At the ωB97M-V//r²SCAN+rVV10 level, AlCl3 on the SrO-terminated, hydroxylated tetragonal SrTiO3(001) surface (3.3 nm⁻² OH bridging two Sr atoms, 3.3 nm⁻² lattice OH) (coverage 0.83 per nm², intact) (remark: not checked against measurements; the real surface's reconstruction is left out; the surface is metastable, as it has a lower form) shows an adsorption energy (against half a free Al2Cl6 molecule) of -3.70 eV. At the r²SCAN+rVV10 level, AlMe2Cl adsorbed on amorphous Si2N2O with 1.7 NH2, 3.4 OH and 3.4 NH per nm² (coverage 0.85 per nm², intact) (remark: not checked against measurements; one small patch, and a learned potential made the glass; the surface is metastable, as it has a lower form) shows an adsorption energy (against half a free [AlMe2Cl]2 molecule) of -0.92 eV. According to rev-vdW-DF2//r²SCAN+rVV10, the reaction InCH3(g) → InCH3* (adsorption of a growth species) on clean GaP(001)-2×4 with mixed dimers (2.36 nm² cell) (remark: not checked against measurements; a bond of the slab itself opens) has an adsorption energy (negative if bound) of -1.43 eV. According to ωB97M-V//r²SCAN+rVV10, BH3 adsorbed on amorphous HfO2 with 6.7 OH per nm² (coverage 0.84 per nm², intact) (remark: not checked against measurements; one small patch, and a learned potential made the glass) has an adsorption energy (against half a free B2H6 molecule) of -0.88 eV. At the RPBE-D3//r²SCAN+rVV10 level, AlMe3 adsorbed on amorphous SiO2 with 4.1 OH per nm² (coverage 0.69 per nm², intact) (remark: the same calculation in r2SCAN+rVV10 missed its lab check; one small patch, and a learned potential made the glass; the surface is metastable, as it has a lower form; at best metastable, as a reacted form is lower in r2SCAN+rVV10) shows an adsorption energy (against half a free Al2Me6 molecule) of -0.47 eV. At the r²SCAN+rVV10 level, the reaction P2(g) → P2* (adsorption of a growth species) on hydrogen-terminated (001) surface of InP with 2×2 periodicity (one H on each dimer, 1.39 nm² cell) (remark: not checked against measurements) shows an adsorption energy (negative if bound) of -0.82 eV. According to r²SCAN+rVV10, AlMe3 adsorbed on chlorinated rutile TiO2(110), with 2.6 terminal Cl and 2.6 bridging Cl per nm² (coverage 0.87 per nm², intact) (remark: not checked against measurements; depends on the slab's thickness; at best metastable, as a reacted form is lower in r2SCAN+rVV10) has an adsorption energy (against half a free Al2Me6 molecule) of -0.62 eV. According to rev-vdW-DF2 on r²SCAN+rVV10 geometries, one HCl molecule on free-standing monolayer h-BN with a ten-atom hole (two fused rings) whose 8 rim atoms each carry one H (the relaxed defect's two sides differ, and one is called the upper) (remark: r2SCAN+rVV10 missed its lab check on the few such cases measured) has an adsorption energy (in its physisorption well on the upper side, negative if bound) of -0.241 eV and an adsorption energy (in its physisorption well on the way out below, negative if bound) of -0.243 eV. At the RPBE//r²SCAN+rVV10 level, the reaction GaCl(g) → GaCl* (adsorption of a growth species) on H/GaN(000-1) (H on three top atoms in four, 1.05 nm² cell) (remark: not checked against measurements) shows an adsorption energy (negative if bound) of -0.65 eV. According to ωB97M-V//r²SCAN+rVV10, AlMe2Cl adsorbed on fluorinated MgO(111), with 13.1 bridging F per nm² (coverage 1.09 per nm², intact) (remark: not checked against measurements) has an adsorption energy (against half a free [AlMe2Cl]2 molecule) of 0.19 eV. According to ωB97M-V//r²SCAN+rVV10, AlCl3 adsorbed on bare zinc-blende ZnS(110) (coverage 0.82 per nm², intact) (remark: the same calculation in r2SCAN+rVV10 missed its lab check) has an adsorption energy (against half a free Al2Cl6 molecule) of -1.35 eV. According to ωB97M-V//r²SCAN+rVV10, AlMe2Cl adsorbed on bare AlN(10-10) (coverage 1.08 per nm², intact) (remark: not checked against measurements; at best metastable, as a reacted form is lower in r2SCAN+rVV10) has an adsorption energy (against half a free [AlMe2Cl]2 molecule) of -2.82 eV. According to RPBE-D3//r²SCAN+rVV10, AlCl3 adsorbed on Ge(110), with one H on each top Ge atom (coverage 0.74 per nm², intact) (remark: not checked against measurements) has an adsorption energy (against half a free Al2Cl6 molecule) of -0.19 eV. According to rev-vdW-DF2//r²SCAN+rVV10, AlMe2Cl adsorbed on Si(111), with one F on each top Si atom (coverage 0.87 per nm², intact) (remark: not checked against measurements; an idealized termination; at best metastable, as a reacted form is lower in r2SCAN+rVV10) has an adsorption energy (against half a free [AlMe2Cl]2 molecule) of 0.25 eV.